Computed values

Formula & Case & Method & Remark & Result \\
\hline
SiGe (F-43m) at a substitutional Mg doping level of 7.3×10²⁰ cm⁻³ (Si-site dopant fraction x = 3.12%) & ordered-alloy model, periodic arrangement of neutral dopant atoms, cell size and shape as in the undoped r2SCAN bulk & r2SCAN & not checked against measurements & SOC-induced change in E$_{VBM}$ − E$_{F}$ (undoped host, rigid-band approximation, same hole concentration) 0.056 eV \\
As-doped 2H-MoS$_{2}$ (P63/mmc) with 1.56% of S sites substituted (5.8×10²⁰ cm⁻³) & bulk layered material, neutral dopants in a periodic supercell, r2SCAN+rVV10 lattice constants of the pristine host & r²SCAN on r²SCAN+rVV10 geometries & not checked against measurements & SOC-induced change in E$_{VBM}$ − E$_{F}$ (undoped host, rigid-band approximation, same hole concentration) 0.000 eV \\
2H-WSe2 (P63/mmc) with Hf on 4.17% of the W sites (6.7×10²⁰ cm⁻³) & bulk layered crystal, periodic array of neutral dopants, at the undoped r2SCAN+rVV10 lattice & r²SCAN on r²SCAN+rVV10 geometries & not checked against measurements & SOC-induced change in E$_{VBM}$ − E$_{F}$ (undoped host, rigid-band approximation, same hole concentration) -0.048 eV \\
Si3Ge (P-4m2) with Tl on 4.17% of the Si sites (1.5×10²¹ cm⁻³) & ordered alloy, periodic array of neutral dopants, site beside 2 Si and 2 Ge, at the undoped r2SCAN lattice, site symmetry mm2 & r2SCAN & not checked against measurements; another form is close in energy, and other methods may prefer it & SOC-induced change in E$_{VBM}$ − E$_{F}$ (undoped host, rigid-band approximation, same hole concentration) 0.037 eV \\
anatase TiO$_{2}$ (I41/amd) with Sb/(Sb+Ti) = 3.12% (9.1×10²⁰ cm⁻³) & periodically repeated neutral dopants, lattice constants fixed at the undoped r2SCAN values & r2SCAN & not checked against measurements & SOC correction to E$_{F}$ − E$_{C}$ in a rigid-band model of the pristine host at equal electron density 0.000 eV \\
rutile GeO$_{2}$ (P42/mnm) containing 2.2×10²¹ cm⁻³ substitutional Cl on O sites (3.12% site fraction) & periodically repeated neutral dopants, lattice constants fixed at the undoped r2SCAN values & r2SCAN & not checked against measurements & SOC correction to E$_{F}$ − E$_{C}$ in a rigid-band model of the pristine host at equal electron density 0.000 eV \\
InP (F-43m) at a substitutional Hg doping level of 6.1×10²⁰ cm⁻³ (In-site dopant fraction x = 3.12%) & ordered neutral dopants, lattice constants fixed at pristine r2SCAN+rVV10 values & r2SCAN & not checked against measurements & SOC-induced change in E$_{VBM}$ − E$_{F}$ (undoped host, rigid-band approximation, same hole concentration) 0.028 eV \\
S-substituted InN (P63mc, N-site dopant fraction 1.39%, dopant density 4.5×10²⁰ cm⁻³) & periodically repeated neutral dopants, lattice constants fixed at the undoped r2SCAN values & r2SCAN & not checked against measurements & SOC correction to E$_{F}$ − E$_{C}$ in a rigid-band model of the pristine host at equal electron density -0.003 eV \\